Calculated properties

formula	symmetry	functional	CBM effective mass [mₑ]
ZrSn2S5Se	P3m1	r2SCAN	0.64